DFT results

## cubic SrF$_{2}$ (No. 225), CaF2-type, under uniaxial tensile stress along [100]
r²SCAN results
transverse strain ε$_{⊥}$ orthogonal to [010] and the load under an applied tensile strain of 15%: -3.2 %

## AlN (P63mc), ordered alloy with Si on 1 of 8 N sites, wurtzite structure, neutral Al8N7Si cell of symmetry P3m1, in tension along [0001], other stresses relaxed
r²SCAN results
[2-1-10] lateral strain at a longitudinal tensile strain of 10.6%: -1.6 %
[2-1-10] lateral strain at a longitudinal tensile strain of 11.2%: -1.7 %

## cubic Ru (No. 225), [100] compression with full transverse and shear relaxation
r²SCAN results
remark: run without spin, though a magnetic state lies lower at the highest stress; past the first instability in r2SCAN
transverse strain ε_[010] under an applied compressive strain of 10%: 3.9 %
transverse strain ε_[010] under an applied compressive strain of 12%: 4.9 %
transverse strain ε_[010] under an applied compressive strain of 14%: 6.2 %
transverse strain ε_[010] under an applied compressive strain of 14.5%: 6.6 %
transverse strain ε_[010] under an applied compressive strain of 15%: 7.0 %
transverse strain ε_[010] under an applied compressive strain of 15.5%: 7.4 %

## V2AlC (P63/mmc), MAX-phase structure, in tension along [0001], other stresses relaxed
r²SCAN results
[2-1-10] lateral strain at a longitudinal tensile strain of 15%: -1.9 %
[2-1-10] lateral strain at a longitudinal tensile strain of 17.5%: -2.0 %
[2-1-10] lateral strain at a longitudinal tensile strain of 20%: -2.1 %
[2-1-10] lateral strain at a longitudinal tensile strain of 22.5%: -2.1 %
[2-1-10] lateral strain at a longitudinal tensile strain of 25%: -2.1 %

## cubic AlCo (No. 221), stretched along [100], otherwise unconstrained
r²SCAN results
remark: run without spin, though a magnetic state lies lower at the highest stress; past the first instability in r2SCAN
[010] lateral strain at a longitudinal tensile strain of 27.5%: -7.6 %
[010] lateral strain at a longitudinal tensile strain of 30%: -8.1 %
[010] lateral strain at a longitudinal tensile strain of 32.5%: -8.6 %
[010] lateral strain at a longitudinal tensile strain of 35%: -8.9 %
[010] lateral strain at a longitudinal tensile strain of 37.5%: -9.3 %
[010] lateral strain at a longitudinal tensile strain of 40%: -9.6 %

## cubic VN (No. 225), stretched along [110], otherwise unconstrained
r²SCAN results
remark: in r2SCAN the structure is unstable, or nearly so, even before it's strained
transverse strain ε$_{⊥}$ orthogonal to [001] and the load under an applied tensile strain of 15%: -6.4 %
transverse strain ε$_{⊥}$ orthogonal to [001] and the load under an applied tensile strain of 17.5%: -6.8 %
transverse strain ε$_{⊥}$ orthogonal to [001] and the load under an applied tensile strain of 20%: -7.2 %
transverse strain ε$_{⊥}$ orthogonal to [001] and the load under an applied tensile strain of 22.5%: -7.4 %
transverse strain ε$_{⊥}$ orthogonal to [001] and the load under an applied tensile strain of 25%: -7.4 %
transverse strain ε$_{⊥}$ orthogonal to [001] and the load under an applied tensile strain of 27.5%: -7.4 %

## cubic AlFe (No. 221), stretched along [111], otherwise unconstrained
r²SCAN results
remark: a lower, probably false magnetic state was set aside; run without spin, though a magnetic state lies lower at the highest stress; past the first instability in r2SCAN
[1-10] lateral strain at a longitudinal tensile strain of 17.5%: -3.3 %
[1-10] lateral strain at a longitudinal tensile strain of 20%: -3.8 %
[1-10] lateral strain at a longitudinal tensile strain of 22.5%: -4.3 %
[1-10] lateral strain at a longitudinal tensile strain of 25%: -4.7 %
[1-10] lateral strain at a longitudinal tensile strain of 27.5%: -5.1 %
[1-10] lateral strain at a longitudinal tensile strain of 30%: -5.6 %

## W (No. 229), ordered substitutional alloy with Mo occupying 1/16 of the W sites, neutral W$_{15}$Mo supercell, space group Pm-3m, uniaxial tension along [100], transverse stresses relaxed
r²SCAN results
[010] lateral strain at a longitudinal tensile strain of 1%: -0.3 %
[010] lateral strain at a longitudinal tensile strain of 2.5%: -0.7 %
[010] lateral strain at a longitudinal tensile strain of 5%: -1.3 %
[010] lateral strain at a longitudinal tensile strain of 7.5%: -2.0 %
[010] lateral strain at a longitudinal tensile strain of 10%: -2.7 %
[010] lateral strain at a longitudinal tensile strain of 12.5%: -3.5 %

## NbN (Fm-3m), under a constant hydrostatic tension of 2 GPa, in tension along [111], other stresses relaxed, stress and strain counted from the hydrostatic state
r²SCAN results
remark: in r2SCAN the structure is unstable, or nearly so, even before it's strained
transverse strain ε$_{⊥}$ orthogonal to [1-10] and the load under an applied tensile strain of 15%: -5.3 %
transverse strain ε$_{⊥}$ orthogonal to [1-10] and the load under an applied tensile strain of 17.5%: -5.9 %
transverse strain ε$_{⊥}$ orthogonal to [1-10] and the load under an applied tensile strain of 20%: -6.4 %
transverse strain ε$_{⊥}$ orthogonal to [1-10] and the load under an applied tensile strain of 22.5%: -6.8 %
transverse strain ε$_{⊥}$ orthogonal to [1-10] and the load under an applied tensile strain of 25%: -7.2 %
transverse strain ε$_{⊥}$ orthogonal to [1-10] and the load under an applied tensile strain of 27.5%: -7.5 %

## trigonal HfS$_{2}$ (No. 164), 1T, tension along [2-1-10], other stresses relaxed
r2SCAN+rVV10 results
transverse strain ε$_{⊥}$ orthogonal to [01-10] and the load under an applied tensile strain of 1%: -0.2 %
transverse strain ε$_{⊥}$ orthogonal to [01-10] and the load under an applied tensile strain of 2.5%: -0.5 %
transverse strain ε$_{⊥}$ orthogonal to [01-10] and the load under an applied tensile strain of 5%: -1.0 %
transverse strain ε$_{⊥}$ orthogonal to [01-10] and the load under an applied tensile strain of 7.5%: -1.6 %
transverse strain ε$_{⊥}$ orthogonal to [01-10] and the load under an applied tensile strain of 10%: -2.2 %
transverse strain ε$_{⊥}$ orthogonal to [01-10] and the load under an applied tensile strain of 12.5%: -3.0 %

## tetragonal Al$_{3}$Ta (No. 139), D0₂₂ structure, compressive loading in the [110] direction, remaining stresses relaxed
r²SCAN results
transverse strain ε_[001] under an applied compressive strain of 0.8%: 0.1 %
transverse strain ε_[001] under an applied compressive strain of 2%: 0.4 %
transverse strain ε_[001] under an applied compressive strain of 4%: 0.7 %
transverse strain ε_[001] under an applied compressive strain of 6%: 1.1 %
transverse strain ε_[001] under an applied compressive strain of 8%: 1.4 %
transverse strain ε_[001] under an applied compressive strain of 10%: 1.8 %

## cubic AlAs (No. 216), relaxed [111] tensile loading at a fixed hydrostatic pressure of 8 GPa, with the pressurized crystal as the stress and strain reference
r²SCAN results
[1-10] lateral strain at a longitudinal tensile strain of 1%: -0.3 %
[1-10] lateral strain at a longitudinal tensile strain of 2.5%: -0.6 %
[1-10] lateral strain at a longitudinal tensile strain of 5%: -1.2 %
[1-10] lateral strain at a longitudinal tensile strain of 7.5%: -1.7 %
[1-10] lateral strain at a longitudinal tensile strain of 10%: -2.2 %
[1-10] lateral strain at a longitudinal tensile strain of 12.5%: -2.5 %